| compound | symmetry | case | method | result |
|---|---|---|---|---|
| rhombohedral BiFeO3 | R3c | Ti substituting for Fe, 1 in 6 | r²SCAN | a-axis length 5.598 angstrom; lattice constant c 13.87 angstrom; avg. dopant–NN distance (6 neighbors) 1.991 angstrom; ΔV/V (per-atom volumes) 0.749 % |
| W | - | thin film exposing the (111) face, thickness t ≈ 7 Å | PBEsol | a-axis length 4.459 angstrom; average nearest-neighbor distance 2.587 angstrom; geometric thickness (center to center of the outermost atoms) 5.887 angstrom |